hexagonal TaGe$_{2}$ (0001) surface in P6$_{2}$22, 11.2 Å thick
functional: r2SCAN+rVV10
near-Fermi-level density of states (DOS, window half-width ≈ 0.2 eV): 0.657 states/eV per atom

FeB-type HfSi in Pnma
functional: DFT (LDA)
near-Fermi-level density of states (DOS, window half-width ≈ 0.2 eV): 0.217 states/eV per atom

rock-salt HfN in Fm-3m, (001) surface, 11.2 Å film
functional: DFT (LDA)
near-Fermi-level density of states (DOS, window half-width ≈ 0.2 eV): 0.322 states/eV per atom

CuInO2 in P3m1, (11-20) surface, 8.6 Å film
functional: revPBE+D3(BJ)
near-Fermi-level density of states (DOS, window half-width ≈ 0.2 eV): 0.579 states/eV per atom

orthorhombic TiNbGe$_{4}$ (0 1 0) surface in Amm2, 5.6 Å thick
functional: DFT-r2SCAN
near-Fermi-level density of states (DOS, window half-width ≈ 0.2 eV): 0.732 states/eV per atom

BaCu2Ga in R-3m, (11-20) surface, 8.7 Å film
functional: DFT-PBE
near-Fermi-level density of states (DOS, window half-width ≈ 0.2 eV): 0.701 states/eV per atom

orthorhombic TiVSi$_{4}$ in Amm2
functional: DFT-PBEsol
near-Fermi-level density of states (DOS, window half-width ≈ 0.2 eV): 0.514 states/eV per atom

AuCuSb2, (10-10) film, about 11 Å thick, with Ag for the outermost Sb
functional: PBE+D3
remark: doubtful
near-Fermi-level density of states (DOS, window half-width ≈ 0.2 eV): 0.362 states/eV per atom

tetragonal AuIn$_{2}$ (1 0 0) surface in P4/nmm, 7.1 Å thick
functional: r2SCAN+rVV10
near-Fermi-level density of states (DOS, window half-width ≈ 0.2 eV): 0.404 states/eV per atom

hexagonal Rh$_{3}$Al in P6$_{3}$/mmc
functional: DFT (LDA)
near-Fermi-level density of states (DOS, window half-width ≈ 0.2 eV): 0.840 states/eV per atom

Ta3Nb2 in C2/m, (001) surface, 10.3 Å film
functional: r2SCAN+rVV10
near-Fermi-level density of states (DOS, window half-width ≈ 0.2 eV): 1.155 states/eV per atom

trigonal Pt$_{3}$NiAl$_{6}$ (11$\bar{2}$0) surface in P3m1, 8.3 Å thick
functional: DFT-PBE
remark: doubtful
near-Fermi-level density of states (DOS, window half-width ≈ 0.2 eV): 0.401 states/eV per atom